First-principles data

## 4H-SiC (No. 186), -0.5% isotropic strain within the (10-10) plane
DFT-PBEsol results
lowest ω_opt(Γ) (< 0 if imaginary): 187.3 cm-1
isotropic average of the lattice thermal conductivity tensor at 300 K: 434.5 W/(m K)
300 K lattice thermal conductivity (LTC) transverse to the c axis: 462.8 W/(m K)
lattice thermal conductivity κ_L along c at 300 K: 377.8 W/(m K)
mean phonon thermal conductivity κ_ph at 300 K, excluding phonon-isotope scattering: 490.6 W/(m K)
expt.: SiC (4H, P63mc): thermal conductivity = 4.8 W/(cm K) (single crystal, 5e+15 carriers per cm³, in the basal plane, 298 K, n-type, steady-state temperature difference); unstrained SiC (4H, P63mc): thermal conductivity = 4.9 W/(cm K) (298 K, high purity), thermal conductivity = 345 W/(m K) (single crystal, along c, 300 K, semi-insulating)

## SrZn2GaSi (I4mm)
HSE12s results
lowest ω_opt(Γ) (< 0 if imaginary): 89.88 cm-1

## L10 IrTa
DFT-PBEsol results
lowest ω_opt(Γ) (< 0 if imaginary): 126.2 cm-1

## PdSr2Ge (No. 38)
PET-MAD-S 1.6 (machine-learned potential) results
lowest ω_opt(Γ) (< 0 if imaginary): 62.04 cm-1

## 3R-MoSe2, -3% [11-20] uniaxial strain, lateral dimensions fixed
rVV10 results
lowest ω_opt(Γ) (< 0 if imaginary): 159.0 cm-1

## AgAu2TeSe3I (Cm), +3% uniaxial strain along [001]
DFT-r2SCAN results
lowest ω_opt(Γ) (< 0 if imaginary): 19.90 cm-1

## BiAgF4 (No. 141)
DFT-r2SCAN results
lowest ω_opt(Γ) (< 0 if imaginary): 59.44 cm-1

## AuAlOSe (No. 67)
MACE-MPA-0 (machine-learned potential) results
lowest ω_opt(Γ) (< 0 if imaginary): -102.3 cm-1

## SnAg2MgS4 (No. 111)
DFT-PBEsol results
lowest ω_opt(Γ) (< 0 if imaginary): 21.95 cm-1
isotropic average of the lattice thermal conductivity tensor at 300 K: 1.412 W/(m K)
300 K lattice thermal conductivity (LTC) transverse to the c axis: 1.535 W/(m K)

## LiICl2 (No. 194)
GAM results
lowest ω_opt(Γ) (< 0 if imaginary): -46.41 cm-1

## Ru2YP2 (No. 139), at the lattice parameters of ScRu2P2
DFT-HSE06 results
lowest ω_opt(Γ) (< 0 if imaginary): 121.5 cm-1

## ZnCaP (No. 12), ε_[010] = +1%, uniaxial
DFT-r2SCAN results
lowest ω_opt(Γ) (< 0 if imaginary): 121.0 cm-1

## Ti2WSiC4 (No. 156)
DFT-PBEsol results
lowest ω_opt(Γ) (< 0 if imaginary): 88.37 cm-1

## NbHfN2 (No. 59)
PET-OMat-S (machine-learned potential) results
lowest ω_opt(Γ) (< 0 if imaginary): -176.3 cm-1

## Na2MgSnSe4 (I-4), at 1 GPa
PET-OMAD-S (machine-learned potential) results
remark: doubtful: it relaxed to a cell whose proportions differ from the given one's by over 8%
lowest ω_opt(Γ) (< 0 if imaginary): 45.77 cm-1

## SnK2GeTe4 (No. 42)
DFT-HSE06 results
lowest ω_opt(Γ) (< 0 if imaginary): 19.98 cm-1

## Ga4PAs2Bi (No. 38)
DFT (LDA) results
lowest ω_opt(Γ) (< 0 if imaginary): 25.09 cm-1

## Au4AgCa2Sb3 (No. 115)
PET-MAD-S 1.6 (machine-learned potential) results
lowest ω_opt(Γ) (< 0 if imaginary): 17.22 cm-1

## CaC2-III (C2/m)
DFT-r2SCAN results
lowest ω_opt(Γ) (< 0 if imaginary): 95.26 cm-1
direction-averaged optical dielectric constant: 3.669
directionally averaged long-wavelength refractive index: 1.915
expt.: CaC2 (I4/mmm): refractive index = 1.75

## Co2Ru2YLaB4 (No. 21), ε_[100] = +1.5%, uniaxial
DFT-PBEsol results
lowest ω_opt(Γ) (< 0 if imaginary): 113.3 cm-1

## PdY (No. 63), ε_[010] = +1.2%, uniaxial
DFT-HSE06 results
lowest ω_opt(Γ) (< 0 if imaginary): 90.46 cm-1

## Ga4NAs3 (No. 38), at the lattice parameters of Al4NAs3
DFT-PBEsol results
lowest ω_opt(Γ) (< 0 if imaginary): 48.81 cm-1

## Sc4PSe3 (No. 221), +1% isotropic strain within the (111) plane
PET-OMAD-S (machine-learned potential) results
lowest ω_opt(Γ) (< 0 if imaginary): 74.89 cm-1

## B19 MoRh (Pmma), +4.5% shear strain between [100] and [001]
DFT-HSE06 results
lowest ω_opt(Γ) (< 0 if imaginary): 128.1 cm-1

## AgLi4I5 (No. 160)
PET-OMat-S (machine-learned potential) results
lowest ω_opt(Γ) (< 0 if imaginary): 14.80 cm-1

## SnMgAu2Sr (No. 119)
DFT-PBEsol results
lowest ω_opt(Γ) (< 0 if imaginary): 53.82 cm-1
phonon contribution to the basal-plane electrical resistivity at 300 K: 23.32 uOhm cm
c-axis resistivity due to electron-phonon scattering at 300 K: 24.73 uOhm cm
EPC constant λ: 0.468
electronic mean free path ℓ at 300 K: 6.234 nm

## In2Sc3YN6 (No. 10)
DFT-r2SCAN results
lowest ω_opt(Γ) (< 0 if imaginary): 113.9 cm-1
isotropic average of the lattice thermal conductivity tensor at 300 K: 9.261 W/(m K)
mean phonon thermal conductivity κ_ph at 300 K, excluding phonon-isotope scattering: 9.265 W/(m K)

## SrAuAs (P63/mmc)
DFT (LDA) results
remark: doubtful: differences from other cells or methods may come from unequal k-meshes, smearings or other settings
lowest ω_opt(Γ) (< 0 if imaginary): 45.50 cm-1

## AlPt6Zr (No. 123)
EAM (force field) results
lowest ω_opt(Γ) (< 0 if imaginary): 55.21 cm-1

## Ga2AuAlBa (No. 44)
PET-OMat-S (machine-learned potential) results
lowest ω_opt(Γ) (< 0 if imaginary): 62.78 cm-1

## Ti2TaVC4 (P2/m)
DFT-PBEsol results
lowest ω_opt(Γ) (< 0 if imaginary): 185.0 cm-1
EPC constant λ: 0.539
electronic mean free path ℓ at 300 K: 4.612 nm

## In3Sc4N7 (No. 160)
DFT-r2SCAN results
lowest ω_opt(Γ) (< 0 if imaginary): 67.19 cm-1
direction-averaged optical dielectric constant: 8.557
directionally averaged long-wavelength refractive index: 2.925